Calculated properties

At the r2SCAN+SOC level, the (010) surface of Ca2AuGe2 (space group C2/m) (8.9 Å film) shows a work function of 3.38 eV.

According to PET-OMat-S (machine-learned potential), Sc5Sb2P2Se (space group C2/m, #12) has a bulk modulus of 78 GPa.

At the revTPSS level, Nb4Co4SiGe3 (space group P-43m) shows a mean electron effective mass of 0.25 electron masses.

At the HSE06 hybrid DFT level, zirconium replacing tantalum (Zr_Ta) (11-fold site) in Ta5Cu4Ge4 (space group P-1, #2) (substitution level 1/10) shows a density of states within about 0.4 eV of the Fermi level of 0.236 states/eV per atom.

At the HSE06 hybrid DFT level, the (110) surface of CoPd4Al5 (space group P4/mmm) (6.3 Å film) (remark: doubtful: it includes the strain energy of another functional's geometry) shows a surface energy of 1.46 J/m².

At the HSE06 hybrid DFT level, the neutral phosphorus vacancy (V_P) in InPO4 (space group I4_1/amd, #141) (36-site supercell, all Δμ = 0 relative to the elemental phases) (remark: doubtful: it includes the strain energy of another functional's geometry) shows a formation energy of 12.88 eV.

At the WC level, the neutral arsenic vacancy (V_As) (site 3 of 3) in Ga6AlAs7 (space group R3, #146) (cell size N_atoms = 42) (remark: doubtful) shows a net spin moment of the cell of 0.003 μB and a largest spin moment on one atom of 0.000 μB.

At the HSE06+D3(BJ) level, TiMoReS6 (space group Cm, #8) (remark: doubtful: it includes the strain energy of another functional's geometry) shows a formation energy of -1.09 eV per atom.

According to PET-MAD-S 1.6 (machine-learned potential), the (100) face of Fr2SnI4 (space group I4/mmm, #139) (9.2 Å thin film) has a surface energy of 0.15 J/m².

At the DFT-LDA level, the (110) face of TiMnPtAl (space group F-43m, #216) (6.3 Å thin film) shows a largest spin moment on one atom of 3.828 μB.

According to MS1, a neutral Ti-on-Te antisite in Hf3TiSe6Te2 (space group P2/m) (24-atom cell, from the pure elements) (remark: doubtful: it includes the strain energy of another functional's geometry) has a formation energy of 2.85 eV.

According to HSE06 hybrid DFT, the (100) surface of Co2Pt4Ni3 (space group C2/m) (12.2 Å film) has a net magnetic moment of 1.00 μB per atom.